DFT results

We ran HSE06 on Ag3PSe4 (#31) (remark: doubtful: this method may have relaxed the cell to another structure than the given one) and found that its theoretical largest spacing between adjacent energy levels near the Fermi level is 1.311 eV and its theoretical energy separation between the highest filled and lowest empty states is 1.311 eV.
When Ir3Ni5 (#65) is calculated with PBEsol, the mean density of states in a window of roughly ±0.4 eV centred on E_F is 1.529 states/eV per atom.
We ran r2SCAN on Si-site Zn (Zn_Si) in modified spinel magnesium orthosilicate (substituted fraction x = 1/4) and found that its net spin magnetisation per cell is 2 μB and its largest atomic spin magnetic moment is 0.437 μB.
When In4Sn4BiSb3 (P-43m) is calculated with r2SCAN, the average volume per atom is 33 Å3/atom.
When HfNi3Ge2 (P63/mmc) is calculated with HSE06, the mean density of states in a window of roughly ±0.4 eV centred on E_F is 0.408 states/eV per atom.
We ran r2SCAN on the (11-20) surface of KGdS2 (R-3m) (8.1 Å film) and found that its ionization energy is 4.8 eV.
We ran HSEsol on AuAg7 (Fm-3m) and found that its mean density of states in a window of roughly ±0.4 eV centred on E_F is 0.234 states/eV per atom.
We ran HSE06 on a neutral Se-on-S antisite defect (Se_S) in Rb4SSe (#166) (24-atom supercell) and found that its theoretical largest spacing between adjacent energy levels near the Fermi level is 2.744 eV and its theoretical energy separation between the highest filled and lowest empty states is 2.744 eV.
We ran HSE06 on a neutral Ge vacancy in Pd4Ga3Ge (R3) (32-atom cell, from the pure elements) (remark: doubtful: it includes the strain energy of another functional's geometry) and found that its formation enthalpy is 1.4 eV.
We ran rVV10 on a sheet of ZrVTe4 (P2/m) (2 layers) and found that its total magnetic moment per atom is 0.2 μB/atom.
When CaLa2Pt2 (#127) is calculated with PBEsol, the mean density of states in a window of roughly ±0.4 eV centred on E_F is 0.799 states/eV per atom.
When BaLaNO (#29) is calculated with PBEsol, the formation enthalpy is -1.9 eV per atom.
We ran HSE06 on a La2Mn2O3Se2(100) slab (#139) (4.0 Å thick film) (remark: not the ground state) and found that its largest atomic spin magnetic moment is 4.315 μB.
We ran r2SCAN on a MgPbS2(100) slab (#12) (14.0 Å thick film) and found that its surface energy per unit area is 0.2 J/m^2.
When S-site Se (Se_S) (4-fold site) in Ir3S8 (#148) (substituted fraction x = 1/24) is calculated with vdW-DF2, the mean density of states in a window of roughly ±0.4 eV centred on E_F is 0.328 states/eV per atom.
When a neutral Se interstitial (Se_i) in KCr5Se8 (#12) (28 atoms per supercell, pure elements as reference) is calculated with PBEsol, the formation enthalpy is 1.8 eV.